Computed values

| Compound | Symmetry | Case | Method | Result |
|---|---|---|---|---|
| Ga4N3P | R3m | - | r2SCAN | density of states within about 0.2 eV of the Fermi level 0.049 states/eV per atom |
| Pd5Au2Cu | I4/mmm | +0.75% uniaxial strain parallel to [100] | PBEsol | density of states within about 0.2 eV of the Fermi level 1.063 states/eV per atom; energy relative to the unstrained cell 0.402 meV/atom; uniaxial stress, positive in tension 1.152 GPa |
| AgTi4 | R-3m | on the lattice of AgAl4 | HSE06 | density of states within about 0.2 eV of the Fermi level 0.766 states/eV per atom |
| Mn2PtPdNi2 | P4/mmm | at p = 4 GPa | r2SCAN | density of states within about 0.2 eV of the Fermi level 0.553 states/eV per atom; spin polarisation near the Fermi level -43.47 %; largest spin moment on one atom 3.919 μB |